Calculated properties

## one Sn atom adsorbed on the Ta-terminated side of a clean θ-TaN(0001) slab
rev-vdW-DF2 results
shortest distance to an Ta atom at the most stable adsorption site: 2.92 Å
h_ad at the global-minimum site (zero at the clean surface's outermost atom): 2.36 Å
Bader charge q in the most favorable site: -0.18 e
magnitude of the Hirshfeld atomic spin population N↑ − N↓ of the adatom at the minimum-energy site: 0.00 μ_B

## a single Mn adatom on Ta(110)
r²SCAN+rVV10 results
shortest distance to an Ta atom at the most stable adsorption site: 2.65 Å
h_ad at the global-minimum site (zero at the clean surface's outermost atom): 2.00 Å
Bader charge q in the most favorable site: -0.01 e
magnitude of the Hirshfeld atomic spin population N↑ − N↓ of the adatom at the minimum-energy site: 4.18 μ_B